Computed values

ωB97X-D3(BJ) run on the reactant complex of the gas-phase reaction Hf(CH3O)(MeCp)2(CH3) + HOSiH2OSiH2OH → Hf(OSiH2OSiH2OH)(CH3O)(MeCp)2 + CH4, singlet; path: direct proton transfer from the second OH; second reactant: a molecular model of a pair of neighbouring silanols; surface modeled: silica finished: distance between the Hf and C atoms whose bond is broken in the reaction = 2.25 Å, MBO of the Hf–C bond that breaks in the reaction = 1.15, H-O distance (shorter bond that the reaction breaks) = 0.97 Å, H-O Mayer bond order (shorter bond that the reaction breaks) = 0.85, H-O distance (longer bond that the reaction breaks) = 0.98 Å, H-O Mayer bond order (longer bond that the reaction breaks) = 0.86